Au9 Li1 Ni2 (P-3m1, trigonal), on the lattice of LiPd2Au9 by r2SCAN meta-GGA => lowest zone-center optical phonon frequency (negative if imaginary) 30.06 cm-1
Al2 Au1 Cu1 Se4 (I-4, tetragonal) by r2SCAN meta-GGA => lowest zone-center optical phonon frequency (negative if imaginary) 16.92 cm-1
Cs2Sr2BiAs (P4mm) by PET-OMAD-S (machine-learned potential) => lowest zone-center optical phonon frequency (negative if imaginary) 22.79 cm-1
O2 Si1 (P21/c, monoclinic), -2.4% biaxial strain in the (001) plane by r2SCAN meta-GGA => lowest zone-center optical phonon frequency (negative if imaginary) 37.08 cm-1, orientationally averaged electronic relative permittivity ε_r,∞ 2.247, directionally averaged long-wavelength refractive index 1.499 [observed: unstrained O2 Si1 (amorphous, fused quartz): refractive index = 1.47 (approximate); unstrained O2 Si1 (α-quartz, P3121): electronic permittivity = 2.4]
MgCd3S3Te (Pmn21), on the lattice of MgHg3S3Te by HSE06 hybrid DFT => lowest zone-center optical phonon frequency (negative if imaginary) 39.02 cm-1
Sc2CdGa (Fm-3m) by DFT (PBEsol) => lowest zone-center optical phonon frequency (negative if imaginary) 131.2 cm-1
CaAgCu4 (F-43m) by PET-MAD-S 1.6 (machine-learned potential) => lowest zone-center optical phonon frequency (negative if imaginary) 97.94 cm-1
Cu4 Rh1 (I4/mmm, tetragonal) by PET-MAD-S 1.6 (machine-learned potential) => lowest zone-center optical phonon frequency (negative if imaginary) 102.6 cm-1